DFT results

Ga3P2As (space group No. 21) by TASK → calculated electronic band gap 2.2 eV
BaSrPt2Ge6 (space group No. 38) by r2SCAN → near-Fermi-level density of states (DOS, window half-width ≈ 0.4 eV) 0.317 states/eV per atom, highest Γ-point phonon frequency of the simulation cell 232.5 cm⁻¹, ΔH_mix relative to BaPtGe3 (I4mm) and SrPtGe3 (I4mm) 2.390 meV atom⁻¹
MgPt6Sn (space group No. 123) by OFR2 → near-Fermi-level density of states (DOS, window half-width ≈ 0.2 eV) 0.683 states/eV per atom
AuMgCu2 (space group No. 123) by vdW-DF-cx → volume 14 Å^3/atom
LaPdBi2 (space group No. 129) by r2SCAN → lattice constant a 4.698 Å, cell parameter along the c axis 10.01 Å, mass per unit volume 9.968 g/cc, mean distance to the closest neighbouring atom 3.061 Å
ScHfSnN (space group No. 186) by MACE-MPA-0 (machine-learned potential) → G_H 72.39 GPa, VRH Young's modulus 183.4 GPa, C11 225.3 GPa, C12 92.54 GPa, C13 83.51 GPa, C33 210.7 GPa
YLiSTe (space group No. 166) by r2SCAN (remark: without LO-TO splitting) → highest phonon wavenumber at q = 0 (without LO–TO splitting) 320 cm⁻¹
W2IrNi (space group No. 25), +3% strain along [100], no Poisson relaxation by HSE06 (remark: without LO-TO splitting) → highest phonon wavenumber at q = 0 (without LO–TO splitting) 219 cm⁻¹
LaScIn2O6 (space group No. 148), under uniaxial strain of +1.6% in the [11-20] direction by PBEsol → static ε_r 17
ZnHfO3 (space group No. 161) by HSE06 → C13 114.9 GPa, C33 260.5 GPa, C44 84.01 GPa, Hill-averaged Poisson ratio 0.296, v_L (polycrystal) 5.935 km s⁻¹, isotropic aggregate V_S 3.196 km s⁻¹
Mg2HgZnTe4 (space group No. 115) by optB88-vdW → reciprocal of the direction-averaged inverse hole effective mass 0.271 m_e
VMn2 (space group No. 139) by BEEF-vdW → formation energy per atom -0.1 eV per atom